DFT results

Formula & Space group & System & Functional & Remark & Isotropic part of the ¹¹⁵In hyperfine interaction [MHz] & ¹¹⁵In anisotropic HF coupling A$_{aniso}$ (A∥ = A$_{iso}$ + 2A_aniso) [MHz] \\
\hline
bixbyite indium sesquioxide & Ia-3 & complex of zinc replacing indium and silicon replacing indium, charge +1, spin 1/2, on the In site with 6 O at a mean 2.19 Å and the In site with 6 O at a mean 2.19 Å, about C1 symmetry, nucleus: In with 6 O at 2.12 to 2.33 Å, 2.12 Å from the atom with the most spin & r2SCAN on HSE06 geometries & a lower, rearranged state exists; the isotropic part lacks core polarization & -120 & -3.72 \\
monoclinic IGZO & P2/m & complex of lithium replacing zinc and hafnium replacing indium, Ga and Zn ordered in rows, charge +1, spin 1/2, on the In site with 6 O at a mean 2.19 Å, about C1 symmetry, nucleus: In with 6 O at 2.16 to 2.23 Å, 4.63 Å from the atom with the most spin & DD-PBE0 on HSE06 geometries & the isotropic part lacks core polarization & -12.2 & 0.47 \\